An In atom (bonded to 6 O at 2.01 to 2.37 Å) in a-In-Ga-O (cation ratio In:Ga = 3:1) (melt-quench model no. 6, without defects) was studied in LAK on r2SCAN geometries (remark: such values missed their lab check, which had only other elements; a learned potential made the glass), where its quadrupole coupling C_Q of ¹¹⁵In equals -249 MHz.
Within LAK on r2SCAN geometries, an In atom (bonded to 6 O; to 5 O without the defect; 3.29 Å from the defect) at an O vacancy holding one H (charge +1; as H on metal; the missing O was bonded to 2 In and 2 Zn; nearest metals Zn at 1.5 Å, In at 2.2 Å, In at 2.3 Å, Zn at 2.3 Å and Zn at 3.4 Å) in amorphous oxide with a metal composition of In:Ga:Zn = 3:1:1 (remark: such values missed their lab check, which had only other elements; a learned potential made the glass) is found to have a quadrupole coupling C_Q of ¹¹⁵In of 278 MHz.
An In atom (bonded to 5 O; 2.94 Å from the defect) at interstitial H (charge -1; as a hydroxyl; nearest metals In at 2.6 Å, In at 2.7 Å, In at 2.7 Å, In at 2.9 Å and In at 2.9 Å) in amorphous In₂O₃ was studied in HSE06 on r2SCAN geometries (remark: such values missed their lab check, which had only other elements; a learned potential made the glass; metals trap two of the electrons, and in HSE06 such forms are almost never as stable as charge +1; includes a lasting rearrangement of the glass), where its quadrupole coupling C_Q of ¹¹⁵In equals -164 MHz.
An In atom (bonded to 5 O at 2.05 to 2.34 Å) in amorphous In-Ga oxide (In:Ga = 2:1) (defect-free, quenched sample 4) was studied in LAK on r2SCAN geometries (remark: such values missed their lab check, which had only other elements; a learned potential made the glass), where its quadrupole coupling C_Q of ¹¹⁵In equals -333 MHz.